r2SCAN gives MoP (space group P-6m2) (WC-type structure, in shear on (10-10) along [-12-10], other stresses relaxed) a d(Mo–P) of the most stretched bond at shear strain γ = 17.5% of 2.507 angstrom, a d(Mo–P) of the most stretched bond at shear strain γ = 21% of 2.517 angstrom, a d(Mo–P) of the most stretched bond at shear strain γ = 22.8% of 2.522 angstrom and a d(Mo–P) of the most stretched bond at shear strain γ = 24.5% of 2.526 angstrom.